## hydroxylated α-cristobalite SiO₂(101) (single silanols, 4.9 OH/nm²), O atom (in Cl3HHfInO2; bonded to Hf and In) of the adsorbed product of the step In-O-H* + HfCl4 → In-O-HfCl3* + HCl (earlier: InMe3 binds at O-H and loses Me as CH4, then H2O replaces the grafted group's Me with OH, releasing CH4 (twice)), adsorption density 0.61 nm⁻²
r2SCAN+rVV10 results
remark: the product may have lower forms
bond length O-Hf: 1.85 Å
bond length O-In: 2.00 Å
height above the adsorbate-free surface's top heavy atom: 1.7 Å

## (-111)-oriented monoclinic HfO₂ after surface hydroxylation (2.3 × 10¹⁴ terminal and 2.3 × 10¹⁴ bridging OH groups/cm²), surface O atom (bonded to Hf, and to Hf of the adsorbate; accepting an H bond from O; level with the adsorbate-free surface's top heavy atom) beside the adsorbed product of the step O-Hf(NMe2)3* + H2O → O-Hf(NMe2)2(OH)* + HNMe2 (earlier: Hf(NMe2)4 binds at O-H and loses NMe2 as HNMe2), adsorption density 0.76 nm⁻²
r2SCAN+rVV10 results
remark: the product may have lower forms
bond length O-Hf: 2.04 Å
bond length O-Hf (to the adsorbate): 1.93 Å
hydrogen-bond length from H to its acceptor (accepted from O): 1.90 Å